Simulation summary

polar orthorhombic (Pca21) Hf0.5Zr0.5O2 with Mg on 6.25% of the cation sites and compensating vacancies on 3.12% of the O sites, (111) film at -2% biaxial strain, one quasi-random Hf15Zr15Mg2O62 cell, uniform polarization reversal with oxygen crossing the cation planes, through Pbcm / HSE06 on r2SCAN+rVV10 geometries (remark: not checked against measurements) / ferroelectric switching energy barrier: 165.7 meV per formula unit
alpha-Al₂O₃ (0001) after chlorination, with 5.1 singly coordinated Cl and 5.1 bridging OH per nm², etch step *AlCl + HCl(g) → *AlCl-Cl + H (on 1 O) (HCl splitting its H-Cl bond), simulation cell of 1.37 nm² / HSE06-D3(BJ)//r2SCAN+rVV10 (remark: not checked against measurements; a lower path may exist) / reaction barrier measured from the adsorbed initial state: 0.75 eV / energy of the transition state with respect to the infinitely separated reactants: 0.55 eV / reverse barrier: 0.59 eV / overall energy barrier (largest rise from any state to a later one): 0.75 eV
4H-SiC in P63mc, N on C's site next to Sc on Si's site, in its lowest form at each charge / r²SCAN (remark: not checked against measurements) / V_rel (q = 0): 6.4 Å3 / rate of change of formation energy with (001) in-plane biaxial tensile strain at charge 0: -230 meV/% / dE_f/dε for uniaxial stress ∥ [100] (ε > 0 in tension, q = 0, min. over orientations): -107 meV/% / dE_f/dε for uniaxial stress ∥ [100] (ε > 0 in tension, q = 0, max. over orientations): -61 meV/%
Si2N2O in Cmc21, Sc on Si's site, charge 0, spin 1/2, about C1 symmetry, nucleus: N with 2 Si at 1.75 Å and 1 Sc at 2.19 Å, with the most spin / HSE06 / p-orbital spin population in the atom's PAW sphere: 0.513 electrons
h-BN in No. 194, vacancy–oxygen complex (V_B–O_N), at the measured lattice, charge 0, spin 1, about C2v symmetry, nucleus: N with 2 B at 1.40 Å, with the most spin, mean of 2 alike / HSE06 / p-orbital spin population in the atom's PAW sphere: 0.575 electrons
reaction CH₂CHCH₂* → CH₂CHCH* + H* on Ni-terminated δ-Ni₂Si(100) (axes b < a < c) precovered with 11.5 Si per nm², in-plane cell area 1.05 nm² / harmonic transition-state theory on r2SCAN+rVV10//rev-vdW-DF2 (remark: the same calculation in rev-vdW-DF2 missed its lab check on clean surfaces' barriers; the surface itself rearranges; the layer rearranges into a higher form than its reference, and a lower one may exist; the barrier may be too high, as the path starts above the reactants' lowest state) / log10 k_b (s⁻¹ per site, unit coverages) at 300 °C: 2.4
amorphous Ga-Zn oxide (Ga:Zn = 2:1), Zn atom (bonded to 4 O at 1.90 to 2.04 Å), defect-free, quenched sample 7 / HSE06 on r2SCAN geometries (remark: such values missed their lab check; a learned potential made the glass) / C_Q(⁶⁷Zn): 25.1 MHz
loss of one H atom from adsorbed NH₃ to the Rh(211) surface, leaving NH₂* and H*, at a CH₂CHCH₂ precoverage of 2.8 per nm², in-plane cell area 1.07 nm² / optB88-vdW//rev-vdW-DF2 (remark: the same calculation in rev-vdW-DF2 missed its lab check on clean surfaces' barriers) / energy barrier for the surface reaction from the adsorbed initial state: 1.32 eV / reverse activation barrier from the separately adsorbed products: 1.34 eV / E_TS relative to the gas-phase reactant: 0.42 eV / transition-state energy relative to that on the clean surface, both referenced to the gas phase: 0.72 eV
clean zb ZnS(110) slab, etch step CH2F2(g) → CH2F (on 1 S) + F (on 1 Zn) (CH2F2 breaking its C-F bond), surface area of 1.22 nm² per cell / transition-state theory on RPBE//r2SCAN+rVV10 (remark: not checked against measurements) / log10 of the gas-surface reaction rate per open site in s⁻¹ at 1 Torr and 25 °C, gas phase as the initial state: -25.3 / log10 of the gas-surface reaction rate per open site in s⁻¹ at 1 Torr and 250 °C, gas phase as the initial state: -13.7 / log10 of the gas-surface reaction rate per open site in s⁻¹ at 1 Torr and 600 °C, gas phase as the initial state: -7.3
AlH₃–F bond-breaking step AlH₃F* → AlH₃* + F* on Al-terminated D023-ZrAl₃(110) / RPBE//rev-vdW-DF2 / energy barrier for the surface reaction from the adsorbed initial state: 0.07 eV
wurtzite AlN in P63mc, Ga on Al's site next to a vacancy of N, charge 0, spin 1/2, about C1 symmetry, nucleus: N with 3 Al at 1.86 to 1.87 Å and 1 Ga at 1.99 Å, 1.99 Å from the atom with the most spin / HSE06 / p-orbital spin population in the atom's PAW sphere: 0.040 electrons
gas-phase protolysis Ti(N(CH3)2)4 + CH3CH(CH3)OH → Ti(CH3CH(CH3)O)(N(CH3)2)3 + HN(CH3)2 / ωB97X-D3(BJ) / ΔS‡(298 K, 1 bar) relative to separated reactants on the singlet surface: -210.2 J/(mol K) / ZPE contribution to ΔH‡ relative to the separated reactants on the singlet surface: -0.5 kJ mol⁻¹
α-SnO in No. 129, tin-site potassium, charge -1, atom: Sn with 4 O at 2.15 to 2.30 Å, 3.7 Å from the defect / PBEsol ΔSCF on r2SCAN geometries (remark: such values missed their lab check, which had only other elements) / Sn 3d binding energy shift with respect to the pristine bulk: -0.36 eV
bare CoSi2(111), ending in a Si-Co-Si trilayer, C atom (in C4CoO4; bonded to O and Co; C-O 1.14 Å, C-Co 1.78 Å; one of 4 alike) of reacted Co2(CO)8 (split into 2 × C4CoO4 (on Co and Si)), coverage 0.91 per nm² / r2SCAN ΔSCF on r2SCAN+rVV10 geometries (remark: not checked against measurements; other products may be lower) / core-level C 1s binding-energy shift (relative to C bonded to O and Co in gaseous Co2(CO)8, a mean over 6 such atoms, after adding the adsorbate-free surface's work function): -1.87 eV / initial-state part of the C 1s shift (relative to C bonded to O and Co in gaseous Co2(CO)8, a mean over 6 such atoms, after adding the adsorbate-free surface's work function): 0.31 eV / final-state (screening) part of the C 1s shift (relative to C bonded to O and Co in gaseous Co2(CO)8, a mean over 6 such atoms, after adding the adsorbate-free surface's work function): -2.18 eV
2H-WSe2 in P63/mmc, Cl on Se's site, 2H polytype, at the measured lattice, charge +1, C3v symmetry, local vibrational mode: the only one / r²SCAN (remark: may lie within the host's longitudinal optical band) / proportion of the vibrational mode's kinetic energy localised on the chlorine of the defect: 0.20 / kinetic energy fraction of the mode localised on the largest contributor of the 3 W neighbours at 2.47 Å from the defect Cl: 0.04 / mode KE fraction on one W at 2.47 Å from defect Cl (2nd highest of 3 values): 0.04 / fraction of the mode's kinetic energy on a W atom 2.47 Å from the defect's Cl atom (3rd largest fraction among 3 such atoms): 0.04
Ta2N in P-31m, Pt migration by the interstitial mechanism / optB86b-vdW on r2SCAN geometries (remark: not checked against measurements) / activation energy for migration within the (001) plane: 1.72 eV / upper-bound activation energy for migration in three dimensions: 3.24 eV / formation energy of the highest transition state for Pt migration, referenced to bulk Pt: 7.21 eV
Si-site P at the commensurate MoSi₂(110)/TaN(0001) heterointerface, with tetragonal MoSi₂ and Ta-terminated TaN of WC type, one solute per 0.71 nm² of interface, lattice-matched at 4:9 surface cells with a 0.1° twist, mismatch strain of 2.8% and 2.5% taken up by TaN / RPBE (remark: the same calculation in r2SCAN missed its lab check; an idealized interface, with no sites tried inside the TaN; the conductor would break within itself first) / Rice-Wang change in work of separation per solute atom, solute on the MoSi₂ fracture surface (negative if embrittling): 0.00 eV
In-Zn-O in the amorphous phase (In:Zn at. ratio 1:3), Zn atom (bonded to 4 O; 3.71 Å from the defect) at an O vacancy with one H 3.2 Å away (charge -1; as H on metal; the missing O was bonded to 4 Zn; the metals nearest to the vacant site are Zn at 1.5 Å, Zn at 1.6 Å, Zn at 2.0 Å, Zn at 2.7 Å and Zn at 3.2 Å) / LAK on r2SCAN geometries (remark: such values missed their lab check; a learned potential made the glass; it may ionize in a larger cell; metals trap two of the electrons, and in HSE06 such forms are almost never as stable as charge +1) / C_Q(⁶⁷Zn): -15.9 MHz
P21/c ZrO₂ with 12.5% of the cations replaced by Sc, charge-balanced by O vacancies at 3.12% site concentration, film constrained in plane to the (001) net of the polar phase, biaxially strained by 0%, own lowest-energy orientation, alloy modeled by one Zr₂₈Sc₄O₆₂ SQS / LDA (remark: not checked against measurements) / total energy difference with respect to the Pca2_1 ferroelectric film: -21.1 meV per formula unit
Zr monomer on Ti(0001) / transition-state theory on RPBE with PBEsol's prefactor (remark: the same calculation in r2SCAN+rVV10 missed its lab check on barriers; only a scale, as the barrier is under 3 kT) / adatom hop rate per path along the easy diffusion direction at 100 °C: 5e+10 s⁻¹ / adatom hop rate per path along the easy diffusion direction at 250 °C: 1.1e+11 s⁻¹ / adatom hop rate per path along the easy diffusion direction at 400 °C: 1.6e+11 s⁻¹
In-Ga-Zn oxide (amorphous, 2:3:1 metal atomic ratio), In atom (bonded to 6 O; 3.77 Å from the defect) at interstitial H (charge +1; as a hydroxyl; nearest metals Zn at 2.5 Å, In at 2.7 Å, Zn at 2.7 Å, In at 2.8 Å and Ga at 3.1 Å) / LAK on r2SCAN geometries (remark: such values missed their lab check, which had only other elements; a learned potential made the glass; includes a lasting rearrangement of the glass) / ¹¹⁵In quadrupolar coupling constant C_Q: -242 MHz
C diffusion along the Σ19 (116)[1-10] symmetric tilt grain boundary in bcc Mo / PBEsol (remark: the same calculation in r2SCAN missed its lab check) / activation energy for diffusion along [11̄0] (including any defect formation energy): 1.12 eV / activation energy for diffusion along [331̄] (including any defect formation energy): 3.48 eV / minimum activation energy over directions, referenced to bulk diffusion: -0.21 eV / segregation-corrected activation energy difference, Q_gb + E_seg − Q_bulk (easiest direction): -2.75 eV
HfZrO₄ in No. 7, lanthanum–lanthanum complex (La_Zr–La_Zr), polar orthorhombic phase, Hf and Zr in alternate (001) planes, charge -1, spin 1/2, about C1 symmetry, nucleus: Zr with 7 O at 2.02 to 2.28 Å, 2.12 Å from the atom with the most spin / r2SCAN on HSE06 geometries (remark: this charge is never the stable one; the isotropic part lacks core polarization; in a test radical the isotropic part was over 25% off the all-electron value) / b(⁹¹Zr) (axial hf coupling, A∥ = a + 2b): -0.71 MHz
amorphous In-Ga-Zn oxide (In:Ga:Zn = 2:1:3), Zn atom (bonded to 5 O; 2.55 Å from the defect) at interstitial H (charge -1; as H on metal; nearest metals In at 1.9 Å, In at 2.5 Å, In at 2.5 Å, Zn at 2.5 Å and Ga at 2.7 Å) / LAK on r2SCAN geometries (remark: such values missed their lab check; a learned potential made the glass; usually not the lowest form at this charge) / C_Q(⁶⁷Zn): -27.9 MHz
reaction Si2Cl6* → 2 SiCl3* on Si-terminated tetragonal MoSi2(112) precovered with 16.9 Si per nm², in-plane cell area 1.24 nm² / harmonic transition-state theory on optB88-vdW//rev-vdW-DF2 (remark: the same calculation in rev-vdW-DF2 missed its lab check on clean surfaces' barriers; the surface itself rearranges; the layer rearranges into a lower form than its reference; the layer has a lower arrangement that the search missed; counts from the reactant's rearranged layer; a lower path, on which other bonds change too, may exist; DFT didn't follow the whole path; may be too fast, as any rise to the separated fragments isn't counted) / log10 of the forward rate coefficient in s⁻¹ at 200 °C: 4.9 / log10 of the forward rate coefficient in s⁻¹ at 300 °C: 6.3 / log10 of the forward rate coefficient in s⁻¹ at 400 °C: 7.3
aqueous cleavage of the Si-O bond of SiH2(SiH3)-OH (a cluster model of silicon) by acid hydrolysis with H3O⁺, associative pathway, 3 additional explicit waters, etchant concentration 1 mol/L / ωB97M-V/SMD//B3LYP-D4 (remark: this method missed its lab check; in ωB97M-V/SMD it lies below a neighboring minimum, so is no barrier from that side; probably too high, as the hydronium must stay beside the bond) / Gibbs free energy difference ΔG at 25 °C of transition state 1 (Si-O formation accompanied by H transfer) with respect to the sum of the isolated reactants: 39.9 kJ mol⁻¹ / ΔG(TS2, Si–O cleavage + H transfer) vs. separated reactants at 25 °C: 47.2 kJ mol⁻¹
c-In₂O₃, nitrogen–gallium complex (N_O–Ga_In), charge 0, spin 1/2, on the In site with 6 O at a mean 2.19 Å, about C1 symmetry, nucleus: In with 6 O at 2.13 to 2.23 Å, 4.19 Å from the atom with the most spin / PBEsol on HSE06 geometries / N↑ − N↓ in the atom's Voronoi cell: 0.001 electrons
an NbOI2-type monolayer of NbOClI (Cl above, I below), uniform polarization reversal at fixed lattice, at the transition state / r2SCAN+rVV10 (remark: not checked against measurements) / distance from 6-fold coordinated niobium to the nearest oxygen atom: 1.83 Å / largest Nb–O interatomic distance for Nb with 6 neighbours: 2.05 Å / distance from 6-fold coordinated niobium to the nearest chlorine atom: 2.46 Å / largest Nb–Cl interatomic distance for Nb with 6 neighbours: 2.59 Å / distance from 6-fold coordinated niobium to the nearest iodine atom: 2.75 Å / largest Nb–I interatomic distance for Nb with 6 neighbours: 2.86 Å
NH₂/NH-terminated β-Si₃N₄(0001) with 6.0 NH₂ nm⁻² and 6.0 NH nm⁻², Si atom (in C4H12N2Si; bonded to 2 N, and to N of the surface) of the adsorbed product of the step N-SiH(NMe2)2* + H → N-Si(NMe2)2* + H2 (earlier: SiH(NMe2)3 binds at N-H and loses NMe2 as HNMe2), adsorbed at an areal density of 0.67/nm² / HSE06 ΔSCF on r2SCAN+rVV10 geometries (remark: its lab check passed, but had no case like this; the product may have lower forms) / Si 2p3/2 BE (vs. E_vac of the adsorbate-free surface, one-point calibration to experiment): 104.85 eV / silicon 2p3/2 core-electron binding energy shift (ΔCEBE) from the same level in the substrate: 0.18 eV
4H-SiC (P63mc) doped with 3.8×10²⁰ cm⁻³ N (0.781% of the Si sublattice), dopants: neutral and periodic, site: quasi-cubic, neighbors: 4 C, lattice: undoped r2SCAN, site symmetry: m, SOC: off / r²SCAN (remark: not checked against measurements; another form is close in energy, and other methods may prefer it) / doping-induced shift of the lowest level of the split valence band edge (minority spin): -0.063 eV / minority-spin spectral weight of the lowest level of the split valence band edge: 33 % / energy shift on doping of the second-lowest component of the split valence band maximum in the minority-spin channel: 0.002 eV / VBM spectral weight in the second lowest of its split levels (minority spin): 49 % / shift on doping of the third-lowest level into which the valence band edge splits, minority spin: 0.445 eV / relative spectral weight of the third-lowest level of the split VB edge, minority spin: 13 %
formation of 2 O* from surface-bound O₂ on the (111) facet of Ir with 1.2 Cp rings per nm² already adsorbed, in-plane cell area 1.61 nm² / RPBE//rev-vdW-DF2 (remark: not checked against measurements) / reaction energy with each species adsorbed separately: -2.17 eV
Cl on O's site in amorphous Ga-Zn oxide (Ga:Zn = 5:1), at an O site originally bonded to Ga at 1.84 Å, Ga at 1.92 Å, Ga at 1.96 Å / HSE06 (remark: a learned potential made the glass; not checked against measurements; one site in one model) / Fermi level, counted upwards from the conduction band minimum, at which the ion takes two electrons and parts into a neutral O vacancy and a distant ion (charge +1): 0.16 eV